{"formula": "CoCl2 on the Al-precovered (14.3 atoms nm⁻²), Al/Co-terminated CoAl(110) surface", "case": "0.91 nm² surface supercell", "xc": "rev-vdW-DF2", "remark": "an adsorbed state may be short-lived; it may split as it lands", "shortest Co–Al bond length between adsorbate and surface [Å]": 2.29, "shortest Cl–Al bond length between adsorbate and surface [Å]": 2.23, "length of the longest Co-Cl bond within the adsorbed species [Å]": 2.38}
{"formula": "otherwise H-terminated AlN(0001)-(2×2) with N adatoms", "case": "reaction OH* + H* → H2O(g) (recombinative desorption) at an adatom and the nearest rest atom (N-H and Al-OH), surface cell area 1.00 nm²", "xc": "rev-vdW-DF2//r2SCAN+rVV10", "remark": "not checked against measurements; other bonds change too", "reaction energy with products at infinite separation [eV]": 4.06, "ΔEr to the adsorbed product state, prior to desorption [eV]": 1.63, "desorption energy of the gas-phase product [eV]": 2.43}
{"formula": "gaseous CuCp(PMe3)", "case": "name: (cyclopentadienyl)(trimethylphosphine)copper", "xc": "G0W0@ωB97X-D3(BJ)//ωB97X-D3(BJ)", "remark": "not checked against measurements", "EB of occupied level 13 (numbered from the HOMO, degenerate levels grouped) [eV]": 16.6, "EB of occupied level 14 (numbered from the HOMO, degenerate levels grouped) [eV]": 17.0, "EB of occupied level 15 (numbered from the HOMO, degenerate levels grouped) [eV]": 18.3, "EB of occupied level 16 (numbered from the HOMO, degenerate levels grouped) [eV]": 21.4, "EB of occupied level 17 (numbered from the HOMO, degenerate levels grouped) [eV]": 22.9, "EB of occupied level 18 (numbered from the HOMO, degenerate levels grouped) [eV]": 24.8}
{"formula": "Si3H8* → SiH3SiHSiH3* + H* step on Co/Si-terminated CoSi(100) carrying 1.3 preadsorbed N,N'-diisopropylacetamidinate (iPr-amd) ligands per nm²", "case": "1.56 nm² cell, iPr-amd: N,N'-diisopropylacetamidinate", "xc": "harmonic transition-state theory on RPBE//rev-vdW-DF2", "log10 of the reverse rate constant in s⁻¹ at 300 °C, per site at unit coverages": 12.7, "decadic logarithm of the reactive sticking coefficient at 300 °C in the absence of blocking by the layer": 0.0}
{"formula": "h-boron nitride", "sg": "P6_3/mmc, No. 194", "case": "nitrogen on the boron site complexed with a hydrogen interstitial defect, at the measured lattice, charge 0, spin 1/2, about Cs symmetry, nucleus: B with 3 N at 1.42 to 1.46 Å, 2.92 Å from the atom with the most spin, mean of 2 alike", "xc": "DFT-HSE06", "remark": "in a test radical the isotropic part was over 25% off the all-electron value", "isotropic component of the boron-11 hyperfine interaction [MHz]": -0.24, "axial part b of the boron-11 hyperfine tensor (where A∥ = a + 2b) [MHz]": 0.76}
{"formula": "Si52N56H16 model of Si-rich a-SiN:H with 13% hydrogen content", "case": "reaction Si-H + H2 → Si-H + H2 of one molecule with one Si-H bond, representative 1.46 Å bond, attacked Si with 1 H, 2 N and 1 Si neighbours, leaving H with 1 Si neighbours", "xc": "transition-state theory on r2SCAN+rVV10", "remark": "not checked against measurements; the glass is a bond-switching model; other bonds change too; may be several orders of magnitude too high; no tunnelling or back reaction", "log10 of the first-order rate constant in s⁻¹ at 25 °C for a molecule adjacent to the bond": -32.0, "log10(r/s⁻¹) for the per-bond rate r at 25 °C and an equilibrium gas pressure of 1 bar": -39.2}
{"formula": "missing O atom near the interface of a HfO2 film on GaN(0001)", "case": "HfO2/GaN interface #1 (Ga-polar, (0001)), 0.8 Å on the amorphous HfO2 side, bonded to 1Ga+2Hf", "xc": "DFT-r2SCAN", "remark": "one site in one model; a metastable level in HSE06; includes a wider rearrangement of the stack; not converged with the cell's size; the same calculation in HSE06 missed its lab check", "+1/0 trap level above the GaN valence band edge [eV]": 1.48}
{"formula": "oxygen vacancy in amorphous In–Sn–Zn–O (In:Sn:Zn = 4:1:1)", "xc": "HSE06 (relaxed in HSE06)", "remark": "a learned potential made the glass; not checked against measurements; the RPA puts such levels lower in energy; some of its traps are shallow in r2SCAN, and may ionise in a larger cell; leaves out sites that trap nothing; at some sites another trap is over 1 eV lower", "site-to-site variation (standard deviation) of the +2/0 defect level [eV]": 0.43, "standard deviation among sites of the charge-state transition level (+2/0), after any energetically downhill hop in either charge state [eV]": 0.39, "standard deviation across sites of the ε(+2/0) level, with the +2 and 0 states at the same site [eV]": 0.30}
{"formula": "amorphous indium gallium zinc oxide with an atomic ratio of In:Ga:Zn = 1:3:6", "case": "O atom (bonded to 1 Ga and 3 Zn; 3.57 Å from the defect) at an O vacancy holding two H (charge +2; as one H on metal and a hydroxyl; the missing O was bonded to 1 Ga and 3 Zn; nearest metals Ga at 1.6 Å, Zn at 2.1 Å, Zn at 2.1 Å, Zn at 2.6 Å and In at 3.4 Å)", "xc": "DFT-r2SCAN", "remark": "not checked against measurements; a learned potential made the glass; without the cell's charged background, about 0.2 eV higher per unit of positive charge; with the core hole its sign may differ", "O 1s BE shift (initial state only) vs. mean O BE of the defect-free film [eV]": 0.34, "initial-state oxygen 1s core-electron binding energy minus that of the same atom without the defect [eV]": 0.04}
{"formula": "chlorinated m-HfO2(-111) with 2.3 singly coordinated and 6.9 bridging Cl per nm²", "case": "one impact of a neutral 25 eV Ar atom, 0° incidence, aimed 0.1 Å from the midpoint of the widest opening between the uppermost atoms, line of flight 0.14 Å from an O atom lying 0.6 Å beneath the top and 1.89 Å from a Hf atom lying 0.1 Å beneath the top, T_slab = 0 K", "xc": "r2SCAN molecular dynamics", "remark": "one trajectory, not a mean", "largest depth attained by Ar along the inward normal from the uppermost host atom (negative above it) [Å]": -0.28, "r_min(projectile–Cl) over the trajectory [Å]": 2.29, "r_min(projectile–Hf) over the trajectory [Å]": 2.00, "r_min(projectile–O) over the trajectory [Å]": 1.74}
{"formula": "diamond cubic silicon", "case": "substitutional arsenic atom complexed with a chlorine interstitial defect, net spin moment: 1 μB for charge +1, 0 μB for charge 0, metastable defect configuration for charge 0", "xc": "HISS", "remark": "one charge is never the lowest (negative U); such values missed their lab check", "vertical emission energy for radiative capture of an electron by the defect in charge state +1 [eV]": 0.10, "vertical defect-to-conduction-band transition energy, initial charge 0 [eV]": 0.68, "vertical photoluminescence energy for hole capture at charge 0 [eV]": 0.74, "vertical excitation energy from the VBM to the defect level, initial charge state +1 [eV]": 1.32}
{"formula": "ruthenium (Ru)", "sg": "P6_3/mmc, No. 194", "case": "brittle cleavage along a (0001) sheet of Cu solutes occupying Ru lattice sites, Γ_Cu = 7.9 nm⁻² (1 per 2 primitive 2D cells), cell charge q = 0, cut between atomic planes spaced by 2.13 Å, post-cleavage state with Cu on the geometry-optimized surface", "xc": "DFT-r2SCAN", "remark": "r2SCAN probably overstates the clean faces' magnetism", "electron work function (of the face with Cu) [eV]": 4.71}
{"formula": "a-InGaZnO4 (cooling rate 3 K/ps)", "case": "O atom (bonded to 2 In, 1 Ga and 1 Zn; 3.40 Å from the defect) at interstitial H (charge +1; as a hydroxyl; nearest metals Zn at 2.3 Å, Zn at 2.4 Å, Zn at 2.5 Å, Ga at 2.6 Å and In at 2.9 Å)", "xc": "HSE06 on r2SCAN geometries", "remark": "such values missed their lab check; a learned potential made the glass; includes a lasting rearrangement of the glass", "electric quadrupole coupling constant C_Q of the O-17 nucleus [MHz]": 1.86}
{"formula": "amorphous indium gallium zinc oxide with an atomic ratio of In:Ga:Zn = 1:1:2", "case": "O atom (bonded to 2 Ga at 1.79 to 1.80 Å), pristine structure from quench run 7", "xc": "r2SCAN with semicore states", "remark": "such values missed their lab check; a learned potential made the glass; the sign means little, as η is near 1", "electric quadrupole coupling constant C_Q of the O-17 nucleus [MHz]": 4.49}
{"formula": "(-111) face of bare monoclinic ZrO2", "case": "ordered monolayer of the phosphonic acid C7H9O3P (R-PO(OH)2 → RPO3H* + H*, R = benzyl, H* on a surface anion), grafting density 4.51 molecules/nm², 2 per simulation cell", "xc": "r2SCAN+rVV10 on rev-vdW-DF2 geometries", "remark": "not checked against measurements; a proton has passed between the heads, so the equation gives their average form", "average reaction energy per adsorbate (uncoated surface and gas as reference, negative = favourable) [eV]": -3.08}
{"formula": "gaseous As(OH)(OiPr)2", "case": "name: hydroxydiisopropoxyarsine", "xc": "G0W0@ωB97X-D3(BJ)//ωB97X-D3(BJ)", "remark": "not checked against measurements", "EB of occupied level 19 (numbered from the HOMO, degenerate levels grouped) [eV]": 20.4, "EB of occupied level 20 (numbered from the HOMO, degenerate levels grouped) [eV]": 22.6, "EB of occupied level 21 (numbered from the HOMO, degenerate levels grouped) [eV]": 24.7, "EB of occupied level 22 (numbered from the HOMO, degenerate levels grouped) [eV]": 30.5, "EB of occupied level 23 (numbered from the HOMO, degenerate levels grouped) [eV]": 31.7}